Within rev-vdW-DF2 on r²SCAN+rVV10 geometries, the reaction In-O + NH3 → In-NH2 + H-O of one molecule with one In-O bond in amorphous InGaZnO4 (at one 2.19 Å bond picked as typical, with the attacked In bonded to 6 O, and the leaving O to 4 In at angles of 108°, 112° and 139° to the bond) (remark: the same calculation in r2SCAN+rVV10 missed its lab check on reaction energies; a learned potential made the glass; other bonds change too; the search is unsure in glasses with a metal; the attacked bond doesn't fully break) is found to have a product-state energy with the free molecule plus empty glass as the zero of energy (negative = more stable) of 2.01 eV. An O atom (neighbours Zn at 1.91 Å (which has 3 O), Zn at 1.98 Å (4 O), Zn at 2.05 Å (4 O), In at 2.27 Å (5 O); 1.65 Å from the defect) at an O vacancy (charge +2; the missing O was bonded to 4 Zn; nearest metals Zn at 1.9 Å, Zn at 2.2 Å, Zn at 2.5 Å, Zn at 2.5 Å and Zn at 3.3 Å) in amorphous In-Zn oxide (In:Zn = 1:5) was studied in r²SCAN with half a core hole (remark: such values missed their lab check; a learned potential made the glass), where its change in oxygen K-edge X-ray absorption onset energy from that of the same atom without the defect equals 0.20 eV and its E_centroid(with defect) − E_centroid(without defect) for the same atom's O K-edge absorption equals -0.34 eV. Within r²SCAN+rVV10, HfO₂, tetragonal, S.G. P42/nmc, cation sites 3.12% Ba and 3.12% W (stress-free, Hf₃₀BaWO₆₄ SQS supercell, one configuration) (remark: not checked against measurements; the tetragonal cell is distorted, and is tetragonal only on average) is found to have a mean high-frequency relative permittivity of 4.78. A Si atom (bonded to 1 B at 2.08 Å and 3 Si at 2.38 to 2.46 Å; bonded to the added B; 1.6 Å into the Si from the Si/SiO2 interface at the channel's lower face) at a Si dangling bond (backed by two Si and one O) with B in place of the Si (charge 0; 1.0 Å into the Si from the Si/SiO2 interface at the channel's lower face) in a stack of La-doped HfO₂/SiO₂ dielectric stack on the (001) surface of silicon was studied in r²SCAN ΔSCF on HSE06 geometries (remark: atoms' shifts narrowly missed their lab check; one small model of the interface; the frozen core made Si's shifts 12% too large in test molecules), where its Si 2p core-level shift relative to the mean binding energy inside defect-free Si equals 0.01 eV. Within PBEsol on r²SCAN geometries, Sb in solid solution in cubic CoSi₂ in No. 225 (element-rich limits at μ_i = μ_i(pure element) or where a vacancy formation energy reaches zero, other compounds neglected) (remark: the same calculation in r2SCAN missed its lab check; this route is in doubt) is found to have an activation energy for Si-vacancy-mediated diffusion at equilibrium under Co-rich conditions, referenced to the most stable site of 3.02 eV and an activation energy for Si-vacancy-mediated diffusion at equilibrium under Si-rich conditions, referenced to the most stable site of 3.89 eV. Within r²SCAN, BP:C (F-43m, [C] = 1.3×10²¹ cm⁻³, 3.12% of the P sublattice) (neutral dopants in a periodic supercell, undoped r2SCAN lattice parameters) (remark: not checked against measurements) is found to have a direction-averaged linear strain of the lattice at zero stress of -0.501 %, a dopant lattice expansion coefficient β = (Δa/a)/N of -3.74 Å^3 and a calculated lattice-strain component of ΔE_g upon doping of -0.021 eV. the gas-phase dissociative ionization e⁻ + Al(allyl)3 → Al(allyl)2 + allyl⁺ + 2 e⁻ was studied in CCSD(T)//ωB97X-D3(BJ) (remark: not checked against measurements), where its reaction threshold energy from thermochemistry at 0 K equals 10.87 eV. A silicon–hydrogen defect pair (Si_N–Hᵢ) in beta-Si₃N₄ in No. 176 (at the N site with 3 Si neighbors (average distance 1.73 Å), spin moment 0 μB in the +2 charge state and 1 μB in the +1 charge state, with the +1 charge state in a metastable structure) was studied in HSE06 + one-dimensional multiphonon theory (remark: one charge is never the lowest (negative U); the pair isn't bound at some charges; other routes probably dominate; depends on where the coupling is taken; such values missed their lab check badly, and real capture can be far faster), where its electron trapping cross-section at 300 K, direct multiphonon mechanism, trap charge +2 before capture equals 2.2e-20 cm², its electron trapping cross-section at 150 K, direct multiphonon mechanism, trap charge +2 before capture equals 3.2e-20 cm², its electron trapping cross-section at 450 K, direct multiphonon mechanism, trap charge +2 before capture equals 2.7e-20 cm², its nonradiative electron capture coefficient at 300 K, direct multiphonon emission, for a center initially in charge state +2 equals 3e-13 cm³/s and its E_σ for electron capture near 300 K, initial charge state q = +2 equals 0.00 eV. an O vacancy whose neighbors include 2 N in place of 2 O, near the interface of a-Al₂O₃ on a-SiO₂ (distance from interface 1 into the amorphous Al₂O₃: 1.2 Å) was studied in TASK (remark: one site in one model; one charge is only metastable; the glass itself may hold the carrier; includes a wider rearrangement of the stack; the same calculation in HSE06 missed its lab check), where its E(+2/+1) − E_V, with E_V of amorphous Al₂O₃ equals -0.63 eV. The reaction O-AlMe2* + MeOH → O-AlMe(OMe)* + CH4 (co-reactant's ligand exchange; following O-H* + AlMe3 → O-AlMe2* + CH4; the grafted Al is bonded to one O and one OH of the surface) on low-cristobalite SiO₂(101) carrying 4.9 single (Q³) SiOH groups per 100 Å² (slab area 1.63 nm² per cell) was studied in rev-vdW-DF2//r²SCAN+rVV10 (remark: not checked against measurements), where its pre-reaction adsorption energy (negative = energetically favorable) equals -0.98 eV, its energy of the separated products relative to the separated reactants equals -1.05 eV, its E_rxn at the preferred site among those considered (non-interacting reactants to non-interacting products) equals -1.90 eV, its E(adsorbed products before desorption) − E(separated reactants) equals -1.29 eV and its energy of desorption of the volatile reaction product equals 0.23 eV. Within rev-vdW-DF2, single H atom adsorbed on Ir(211) with 2.2 preadsorbed hexafluoroacetylacetonate ligands per nm² (1.82 nm² cell, hfac: hexafluoroacetylacetonate) (remark: this method missed its lab check on clean surfaces) is found to have an E_form (ref. H₂(g)) of -0.58 eV. Within rev-vdW-DF2//r²SCAN+rVV10, the reaction Bi(CH3)3(g) → Bi(CH3)2* + CH3* (dissociative adsorption; Bi(CH3)2 goes to the As atom and CH3 to the In atom) at two bonded surface atoms (bare In and bare As) on clean (110) surface of InAs (periodic surface cell, 1.57 nm²) (remark: r2SCAN+rVV10 missed its lab check on barriers; a higher saddle may lie on the way; a lower path may exist) is found to have a ΔE‡ (from the adsorbed state) of 1.33 eV, a transition state energy with respect to the isolated reactants of 0.65 eV, a reverse barrier height E_b,rev of 1.67 eV and a maximum uphill energy along the reaction pathway, from any state to any later one of 1.33 eV. Within HSE06 on r²SCAN+rVV10 geometries, polar orthorhombic (Pca21) ZrO2 with Er on 6.25% of the cation sites and compensating vacancies on 1.56% of the O sites ((111) film at 0% biaxial strain, one quasi-random Zr30Er2O63 cell, uniform polarization reversal with the polar and spacer layers swapping roles) (remark: 4f levels left out) is found to have a calculated E_g (at the transition state) of 5.14 eV. V_Si near the Al₂O₃/Si(001) interface (in Si, d = 4.6 Å from interface 1 (top Si(001) face/Al₂O₃), site CN = 4 (Si)) was studied in HSE (remark: one site in one model; the defect moves or rebonds away from this site; a nearby site is lower; a lower state of another sort isn't counted; includes a wider rearrangement of the stack; not converged with the cell's size; this method missed its lab check; includes rebonding), where its ΔQ between the relaxed geometries of charge states 0 and -2 equals 15.4 amu^½ Å. Within HISS, Cl-doped amorphous In-Ga-O (one Cl_O, In:Ga = 1:1) (O site originally coordinated by Ga (1.83 Å) and two In (2.09 and 2.10 Å)) (remark: a learned potential made the glass; not checked against measurements; one site in one model; includes a lasting rearrangement of the glass) is found to have a Fermi level, counted upwards from the conduction band minimum, at which the ion takes two electrons and parts into a neutral O vacancy and a distant ion (charge +1) of 0.57 eV. Within r²SCAN+rVV10, the reaction 1/2 F2(g) → F(surface) on Si(111)(2×2) + 11.7 F/nm², adsorbed on the bare adatom–rest-atom surface (1.53 nm^2 surface supercell) (remark: this method missed its lab check on metals; a rebuilt layer, which a real surface needn't reach) is found to have a mean ΔE_rxn from zero up to this coverage of -4.69 eV and a mean energy change of the reaction on going from 10.4 nm⁻² to this coverage of -4.59 eV.